Relaxed structures from a DFT study of the Ga vacancy at the Sb core of the 30° Shockley partial in GaSb (F-43m)

They can include metastable forms and reference structures, such as a clean host or a free molecule. Learned potentials proposed many of the starting structures, and made any amorphous part.

The defect in the dipole's cell (Ga287Sb288, charge -2, net moment 1 μB), relaxed in r2SCAN:
575
Lattice="23.1983 -21.2788 1.0439 21.9976 21.2788 -0.9209 0 0 17.3492" pbc="T T T"
Sb 13.514 10.177 -0.384
Ga 31.075 11.079 -0.316
Sb 18.6 6.636 -0.195
Sb 26.128 6.625 -0.163
Ga 21.109 7.509 -0.162
Ga 28.623 7.509 -0.222
Sb 21.084 10.164 -0.174
Sb 28.593 10.159 -0.227
Ga 23.589 11.044 -0.169
Ga 16.038 11.053 -0.246
Sb 16.07 13.718 -0.217
Ga 26.093 14.584 -0.159
Sb 23.703 3.084 -0.077
Ga 18.656 3.981 -0.125
Ga 26.197 3.973 -0.105
Sb 23.593 13.697 -0.13
Ga 18.594 14.596 -0.141
Sb 26.121 17.229 -0.079
Sb 18.665 17.255 -0.051
Ga 21.19 18.153 -0.021
Sb 13.975 -0.465 0.143
Ga 23.818 0.431 0.051
Ga 16.425 0.45 0.053
Ga 14.006 -3.124 0.286
Ga 29.062 -3.095 0.265
Sb 31.692 -7.504 0.436
Sb 34.227 -3.874 0.435
Ga 11.597 -6.789 0.493
Ga 34.209 -6.562 0.537
Sb 11.594 -4.176 0.506
Sb 9.074 -7.572 0.637
Ga 6.609 -3.145 0.725
Ga 36.775 -3.034 0.932
Sb 6.836 -0.534 1.011
Ga 4.373 0.432 1.122
Sb 44.61 -0.461 1.194
Ga 42.136 0.447 1.252
Sb 4.641 3.088 1.347
Sb 36.94 -0.388 1.41
Sb 7.214 6.568 1.529
Ga 7.238 3.863 1.564
Ga 37.322 4.059 1.624
Sb 37.358 6.698 1.657
Ga 9.722 7.493 1.71
Sb 10.083 -0.517 1.837
Sb 34.835 3.223 1.826
Ga 32.361 7.572 1.797
Sb 32.34 10.209 1.823
Ga 12.255 11.099 1.756
Sb 12.325 3.05 1.877
Ga 14.826 3.968 1.95
Sb 14.803 6.634 1.868
Sb 29.887 6.638 1.937
Sb 17.309 10.176 1.937
Ga 29.946 3.983 2.005
Sb 22.37 6.624 2.017
Ga 17.317 7.515 1.957
Ga 24.872 7.506 2.007
Sb 24.842 10.158 1.996
Ga 27.34 11.045 1.951
Ga 19.824 11.053 1.991
Sb 19.842 13.712 2.031
Sb 27.337 13.692 1.988
Ga 22.353 14.598 2.05
Sb 32.52 -0.433 2.131
Sb 19.932 3.092 2.067
Sb 27.461 3.09 2.066
Ga 22.434 3.97 2.078
Sb 22.413 17.254 2.139
Ga 24.922 18.159 2.124
Sb 25.125 -0.455 2.21
Ga 12.556 0.4 2.212
Ga 20.076 0.442 2.238
Ga 27.617 0.435 2.168
Sb 17.587 -0.445 2.279
Sb 20.279 -18.166 2.388
Ga 22.791 -17.277 2.364
Sb 22.849 -14.618 2.438
Ga 22.829 -6.643 2.441
Sb 22.764 -3.988 2.367
Ga 17.733 -3.099 2.386
Ga 25.267 -3.107 2.374
Ga 17.855 -13.706 2.497
Ga 25.367 -13.743 2.462
Sb 17.855 -11.056 2.518
Sb 25.378 -11.079 2.482
Ga 20.355 -10.177 2.475
Ga 27.894 -10.195 2.53
Sb 20.327 -7.523 2.452
Sb 27.879 -7.533 2.497
Ga 15.303 -6.646 2.525
Sb 15.25 -3.993 2.465
Sb 30.351 -3.978 2.478
Ga 10.262 -3.094 2.55
Ga 32.861 -3.051 2.531
Ga 30.394 -6.64 2.578
Sb 32.944 -11.101 2.689
Ga 12.846 -10.204 2.655
Sb 12.822 -7.562 2.68
Sb 35.478 -7.498 2.741
Ga 34.812 0.708 2.659
Ga 7.824 -6.674 2.82
Sb 7.81 -4.045 2.892
Ga 38.011 -6.65 2.985
Sb 38.068 -3.988 3.073
Ga 40.619 -3.124 3.171
Sb 3.094 -0.459 3.258
Ga 0.619 0.446 3.288
Sb 40.897 -0.469 3.405
Ga 38.43 0.396 3.507
Sb 8.484 2.771 3.681
Sb 38.547 3.088 3.734
Ga 36.114 7.567 3.844
Ga 10.882 3.911 3.937
Sb 11.013 6.597 3.903
Ga 33.628 4.175 3.986
Sb 33.592 6.782 3.977
Ga 13.514 7.519 4.009
Sb 13.525 10.196 3.954
Ga 31.093 11.068 4.017
Sb 18.59 6.628 4.142
Ga 28.634 7.523 4.112
Sb 28.598 10.172 4.108
Ga 16.042 11.072 4.093
Sb 16.065 13.737 4.126
Sb 16.129 3.094 4.159
Sb 31.209 3.095 4.157
Ga 18.644 3.969 4.215
Ga 26.2 3.971 4.23
Sb 26.14 6.626 4.171
Ga 21.101 7.507 4.177
Sb 21.083 10.164 4.162
Ga 23.59 11.051 4.167
Sb 23.604 13.707 4.204
Ga 18.588 14.604 4.203
Ga 26.107 14.607 4.17
Ga 31.275 0.413 4.309
Sb 23.708 3.087 4.256
Sb 18.646 17.261 4.3
Sb 26.174 17.257 4.254
Ga 21.169 18.156 4.321
Sb 28.804 -0.454 4.391
Sb 21.382 -0.45 4.391
Ga 16.231 0.445 4.402
Ga 23.869 0.436 4.371
Sb 24.028 -18.168 4.524
Ga 21.499 -3.103 4.525
Sb 13.719 -0.467 4.488
Ga 19.033 -17.273 4.575
Ga 26.569 -17.3 4.557
Sb 19.093 -14.614 4.645
Sb 26.62 -14.63 4.629
Ga 21.597 -13.73 4.613
Sb 21.606 -11.07 4.64
Ga 24.114 -10.19 4.643
Sb 24.09 -7.532 4.619
Ga 26.601 -6.654 4.649
Ga 19.071 -6.641 4.621
Sb 19.007 -3.989 4.551
Sb 26.541 -3.997 4.567
Ga 13.967 -3.109 4.623
Ga 29.047 -3.099 4.609
Ga 29.147 -13.742 4.697
Sb 29.164 -11.071 4.711
Ga 16.605 -10.174 4.695
Sb 16.576 -7.526 4.678
Sb 14.118 -11.078 4.787
Ga 31.687 -10.181 4.831
Sb 31.699 -7.501 4.773
Ga 11.524 -6.601 4.818
Sb 11.466 -3.927 4.789
Sb 34.247 -3.876 4.769
Ga 34.219 -6.563 4.871
Sb 9.064 -7.565 4.965
Sb 7.004 -0.333 4.958
Ga 6.638 -2.978 5.096
Ga 36.819 -3.077 5.247
Ga 34.901 0.702 5.173
Ga 4.513 0.412 5.394
Sb 44.529 -0.455 5.556
Ga 42.051 0.447 5.637
Sb 37.185 -0.458 5.692
Sb 4.65 3.098 5.664
Ga 7.22 3.996 5.654
Sb 7.2 6.654 5.834
Ga 37.35 4.063 5.918
Sb 37.369 6.7 5.988
Ga 9.728 7.51 6.025
Sb 34.878 3.201 6.074
Ga 12.257 11.107 6.094
Sb 12.301 3.044 6.169
Sb 14.795 6.621 6.207
Ga 32.356 7.581 6.181
Sb 32.339 10.216 6.179
Ga 14.82 3.95 6.296
Ga 29.938 3.987 6.304
Sb 29.882 6.642 6.275
Ga 17.312 7.507 6.296
Ga 24.875 7.506 6.338
Sb 17.307 10.17 6.27
Sb 24.842 10.159 6.33
Ga 19.823 11.048 6.328
Ga 27.34 11.043 6.289
Sb 27.328 13.691 6.325
Sb 32.746 -0.375 6.411
Sb 19.938 3.092 6.399
Sb 27.455 3.089 6.406
Ga 22.439 3.97 6.413
Sb 22.373 6.625 6.35
Sb 19.845 13.706 6.364
Ga 22.355 14.598 6.38
Ga 24.921 18.161 6.428
Sb 17.611 -0.451 6.534
Ga 20.096 0.44 6.527
Ga 27.57 0.435 6.55
Sb 22.413 17.253 6.466
Sb 25.092 -0.458 6.574
Sb 20.261 -18.165 6.73
Ga 22.776 -17.273 6.698
Sb 22.761 -3.99 6.709
Ga 17.735 -3.102 6.704
Ga 25.263 -3.11 6.714
Ga 12.524 0.432 6.727
Sb 22.842 -14.614 6.776
Ga 17.863 -13.704 6.827
Ga 25.36 -13.731 6.789
Sb 25.378 -11.068 6.816
Ga 20.358 -10.177 6.813
Sb 20.326 -7.524 6.794
Sb 27.889 -7.521 6.834
Ga 15.309 -6.655 6.846
Ga 22.828 -6.645 6.781
Sb 15.253 -4.004 6.774
Sb 30.375 -3.956 6.809
Sb 17.858 -11.054 6.855
Ga 12.845 -10.203 6.949
Ga 27.896 -10.186 6.867
Sb 12.822 -7.56 6.928
Ga 30.407 -6.622 6.912
Ga 32.891 -3.012 6.853
Sb 32.948 -11.089 7.031
Sb 35.474 -7.492 7.085
Ga 10.291 -3.225 7.099
Ga 7.814 -6.685 7.151
Sb 7.796 -4.046 7.211
Ga 38.004 -6.643 7.337
Sb 38.048 -3.98 7.442
Ga 7.832 0.459 7.381
Ga 40.593 -3.111 7.522
Sb 3.106 -0.45 7.495
Ga 0.641 0.455 7.576
Sb 10.232 -0.635 7.717
Sb 40.774 -0.447 7.8
Ga 38.288 0.487 7.944
Sb 8.377 3.067 7.901
Sb 38.517 3.147 8.086
Sb 10.979 6.571 8.237
Ga 36.113 7.57 8.175
Ga 10.952 3.873 8.268
Ga 33.645 4.009 8.297
Sb 33.63 6.666 8.3
Ga 13.498 7.497 8.344
Sb 13.514 10.179 8.29
Sb 28.593 10.158 8.445
Ga 16.038 11.053 8.428
Ga 31.073 11.079 8.352
Sb 16.161 3.089 8.492
Sb 31.177 3.122 8.483
Ga 18.662 3.982 8.548
Sb 18.602 6.637 8.478
Sb 26.128 6.625 8.51
Ga 21.111 7.512 8.513
Ga 28.624 7.508 8.452
Sb 21.086 10.168 8.5
Ga 23.593 11.05 8.505
Sb 16.069 13.719 8.459
Sb 23.595 13.705 8.543
Ga 18.592 14.597 8.534
Ga 26.096 14.597 8.508
Ga 31.403 0.479 8.555
Sb 23.704 3.083 8.595
Ga 26.197 3.972 8.569
Sb 26.123 17.25 8.585
Sb 18.659 17.255 8.624
Sb 21.327 -0.452 8.735
Sb 28.909 -0.445 8.689
Ga 16.437 0.448 8.716
Ga 23.818 0.43 8.721
Ga 21.182 18.155 8.651
Sb 24.029 -18.161 8.849
Sb 13.991 -0.476 8.785
Ga 19.028 -17.267 8.919
Ga 26.562 -17.273 8.851
Sb 18.992 -3.987 8.886
Sb 26.551 -3.988 8.902
Ga 21.487 -3.104 8.861
Ga 29.062 -3.096 8.94
Sb 19.087 -14.609 8.986
Sb 26.614 -14.612 8.959
Ga 21.593 -13.727 8.952
Ga 29.14 -13.732 9.031
Sb 21.608 -11.068 8.979
Ga 16.596 -10.182 9.032
Ga 24.117 -10.187 8.982
Sb 16.563 -7.531 9.015
Sb 24.097 -7.528 8.957
Ga 19.058 -6.642 8.958
Ga 26.609 -6.647 8.986
Ga 14.021 -3.137 8.956
Sb 14.096 -11.059 9.117
Sb 29.161 -11.064 9.055
Sb 31.693 -7.496 9.114
Sb 11.61 -4.2 9.142
Sb 34.229 -3.871 9.111
Ga 31.685 -10.175 9.17
Ga 11.603 -6.812 9.154
Ga 34.211 -6.557 9.213
Sb 9.072 -7.568 9.293
Ga 6.614 -3.118 9.421
Ga 36.777 -3.031 9.608
Sb 6.652 -0.442 9.58
Ga 4.215 0.468 9.74
Sb 44.593 -0.457 9.864
Ga 42.123 0.448 9.93
Sb 4.575 3.114 9.998
Sb 36.947 -0.387 10.089
Ga 7.138 3.973 10.066
Sb 7.183 6.64 10.175
Ga 37.323 4.06 10.298
Sb 37.358 6.7 10.331
Ga 9.719 7.492 10.37
Ga 12.254 11.097 10.431
Sb 12.352 3.046 10.503
Sb 34.837 3.223 10.501
Sb 14.806 6.634 10.538
Ga 32.363 7.566 10.467
Sb 32.343 10.203 10.488
Sb 10.351 -0.668 10.647
Ga 14.857 3.971 10.623
Sb 29.888 6.636 10.61
Ga 17.322 7.515 10.632
Sb 17.309 10.176 10.611
Ga 27.342 11.041 10.624
Sb 19.938 3.091 10.74
Sb 27.461 3.088 10.74
Ga 29.946 3.981 10.679
Sb 22.372 6.625 10.691
Ga 24.874 7.506 10.681
Sb 24.843 10.159 10.669
Ga 19.824 11.053 10.666
Sb 19.841 13.712 10.706
Sb 27.334 13.69 10.656
Ga 22.352 14.597 10.723
Sb 32.522 -0.431 10.806
Ga 27.615 0.434 10.841
Ga 22.438 3.971 10.752
Sb 22.404 17.253 10.812
Ga 24.914 18.149 10.786
Sb 25.123 -0.456 10.883
Sb 17.603 -0.45 10.942
Ga 12.722 0.435 10.907
Ga 20.087 0.441 10.906
Ga 22.781 -17.271 11.03
Sb 22.763 -3.989 11.041
Ga 25.266 -3.109 11.049
Sb 20.272 -18.165 11.062
Sb 22.843 -14.613 11.113
Ga 25.358 -13.732 11.129
Ga 20.356 -10.178 11.149
Sb 20.326 -7.524 11.126
Ga 22.829 -6.645 11.116
Sb 15.265 -4.006 11.132
Ga 17.745 -3.103 11.056
Ga 17.857 -13.707 11.171
Sb 17.855 -11.057 11.192
Sb 25.374 -11.071 11.158
Ga 27.89 -10.188 11.21
Sb 27.877 -7.527 11.177
Ga 15.313 -6.659 11.195
Sb 30.35 -3.976 11.155
Ga 32.861 -3.05 11.207
Ga 12.852 -10.22 11.321
Sb 12.835 -7.582 11.341
Ga 30.393 -6.636 11.256
Ga 10.33 -3.257 11.256
Ga 34.816 0.708 11.336
Sb 32.942 -11.101 11.366
Sb 35.476 -7.499 11.418
Ga 7.829 -6.708 11.487
Sb 7.836 -4.069 11.539
Ga 8.098 0.449 11.649
Ga 38.01 -6.652 11.66
Sb 38.067 -3.989 11.75
Ga 40.618 -3.124 11.847
Sb 3.042 -0.463 11.913
Ga 0.577 0.451 11.97
Sb 40.902 -0.47 12.09
Ga 38.434 0.397 12.19
Sb 8.434 3.058 12.234
Sb 38.547 3.091 12.412
Ga 36.114 7.567 12.52
Ga 11.001 3.872 12.608
Sb 10.993 6.569 12.575
Sb 13.515 10.179 12.629
Ga 33.628 4.175 12.66
Sb 33.591 6.783 12.651
Ga 13.51 7.496 12.683
Ga 31.097 11.05 12.684
Sb 16.145 3.09 12.835
Sb 31.209 3.095 12.832
Sb 18.595 6.63 12.817
Sb 26.14 6.624 12.846
Ga 28.634 7.519 12.785
Sb 21.086 10.165 12.836
Sb 28.599 10.167 12.781
Ga 23.593 11.05 12.842
Ga 16.036 11.061 12.768
Sb 16.06 13.729 12.801
Ga 26.111 14.592 12.846
Sb 23.709 3.086 12.931
Ga 18.657 3.972 12.889
Ga 26.2 3.97 12.904
Ga 21.105 7.508 12.851
Sb 23.605 13.706 12.878
Ga 18.586 14.598 12.879
Sb 26.16 17.248 12.921
Ga 23.869 0.434 13.045
Ga 31.275 0.413 12.984
Sb 18.644 17.257 12.976
Ga 21.168 18.153 12.998
Sb 21.382 -0.451 13.066
Sb 28.803 -0.453 13.066
Ga 16.291 0.442 13.082
Sb 24.01 -18.164 13.197
Ga 26.54 -17.274 13.221
Sb 19.009 -3.99 13.228
Sb 26.539 -3.997 13.244
Ga 21.5 -3.104 13.2
Sb 13.799 -0.48 13.178
Ga 19.034 -17.273 13.253
Sb 19.092 -14.614 13.323
Sb 26.605 -14.614 13.306
Ga 21.597 -13.73 13.293
Sb 21.604 -11.07 13.318
Ga 24.113 -10.191 13.324
Sb 24.089 -7.532 13.298
Ga 26.6 -6.655 13.331
Ga 19.072 -6.643 13.296
Ga 14.006 -3.129 13.298
Ga 29.045 -3.098 13.285
Ga 29.134 -13.741 13.382
Sb 29.161 -11.071 13.393
Ga 16.606 -10.177 13.371
Sb 16.578 -7.528 13.356
Sb 31.697 -7.503 13.449
Sb 34.246 -3.877 13.445
Sb 14.118 -11.078 13.464
Ga 31.685 -10.184 13.509
Ga 11.553 -6.662 13.496
Ga 34.217 -6.564 13.547
Sb 11.525 -4.001 13.49
Sb 9.077 -7.587 13.632
Ga 6.672 -3.146 13.762
Ga 34.9 0.704 13.85
Ga 36.817 -3.078 13.924
Sb 6.902 -0.484 13.856
Ga 4.416 0.44 14.028
Sb 44.54 -0.461 14.255
Ga 42.057 0.446 14.328
Sb 4.612 3.098 14.33
Sb 37.183 -0.458 14.37
Ga 7.167 3.947 14.429
Sb 7.199 6.621 14.508
Ga 37.349 4.065 14.595
Sb 34.877 3.203 14.75
Sb 37.367 6.703 14.666
Ga 9.728 7.486 14.713
Ga 12.253 11.096 14.77
Sb 12.318 3.027 14.872
Sb 14.795 6.619 14.884
Ga 32.355 7.581 14.856
Sb 17.307 10.169 14.945
Sb 32.339 10.215 14.857
Ga 14.836 3.95 14.97
Ga 29.937 3.988 14.979
Sb 22.373 6.623 15.026
Sb 29.881 6.642 14.95
Ga 17.314 7.506 14.97
Ga 24.874 7.502 15.013
Sb 24.841 10.154 15.006
Ga 19.824 11.048 15.002
Ga 27.339 11.034 14.964
Sb 19.848 13.706 15.039
Sb 27.328 13.679 15.003
Sb 32.745 -0.375 15.086
Sb 19.94 3.092 15.077
Sb 27.454 3.09 15.082
Ga 22.44 3.97 15.089
Ga 22.361 14.597 15.057
Sb 22.422 17.254 15.14
Ga 24.936 18.155 15.115
Sb 17.625 -0.451 15.229
Ga 20.107 0.441 15.209
Ga 27.568 0.436 15.225
Sb 25.089 -0.457 15.251
Sb 20.263 -18.166 15.41
Ga 22.779 -17.276 15.386
Sb 22.76 -3.99 15.386
Ga 17.742 -3.104 15.385
Ga 25.261 -3.109 15.391
Ga 12.578 0.411 15.384
Sb 22.842 -14.617 15.458
Ga 17.862 -13.703 15.505
Ga 25.36 -13.736 15.482
Sb 17.855 -11.053 15.534
Sb 25.379 -11.073 15.498
Ga 20.356 -10.176 15.491
Sb 20.324 -7.523 15.472
Sb 27.889 -7.529 15.514
Ga 15.313 -6.656 15.526
Ga 22.826 -6.645 15.459
Sb 15.262 -4.004 15.466
Sb 30.373 -3.957 15.484
Ga 32.889 -3.012 15.528
Ga 12.847 -10.21 15.633
Ga 27.899 -10.197 15.557
Sb 12.83 -7.57 15.627
Ga 30.406 -6.624 15.588
Sb 32.944 -11.107 15.704
Sb 35.471 -7.5 15.759
Ga 7.827 -6.738 15.825
Ga 10.315 -3.28 15.759
Sb 7.827 -4.112 15.904
Ga 38.001 -6.649 16.011
Sb 38.047 -3.984 16.116
Ga 40.593 -3.114 16.199
Sb 3.183 -0.464 16.215
Ga 7.932 0.423 16.155
Sb 10.311 -0.691 16.298
Ga 0.69 0.441 16.273
Sb 40.773 -0.45 16.48
Ga 38.287 0.487 16.621
Sb 8.394 3.039 16.628
Sb 38.518 3.147 16.762
Sb 10.982 6.561 16.922
Ga 36.111 7.573 16.855
Ga 10.973 3.862 16.979
Ga 33.643 4.012 16.973
Sb 33.627 6.669 16.978
Ga 13.497 7.495 17.023
Ga 31.402 0.48 17.229
Sb 16.154 3.091 17.177
Sb 31.175 3.123 17.159
Sb 21.328 -0.45 17.419
Sb 28.908 -0.445 17.363
Sb 24.043 -18.172 17.533
Ga 21.486 -3.102 17.54
Ga 19.03 -17.268 17.598
Ga 26.579 -17.298 17.575
Sb 26.626 -14.633 17.644
Ga 21.593 -13.728 17.632
Sb 24.097 -7.529 17.632
Ga 19.056 -6.639 17.637
Sb 18.992 -3.985 17.57
Sb 26.551 -3.988 17.577
Sb 19.087 -14.609 17.663
Ga 29.163 -13.782 17.742
Sb 21.608 -11.069 17.655
Sb 29.17 -11.099 17.735
Ga 16.593 -10.179 17.711
Ga 24.117 -10.189 17.661
Sb 16.56 -7.527 17.699
Ga 26.608 -6.646 17.661
Sb 14.094 -11.057 17.803
Ga 31.684 -10.185 17.845
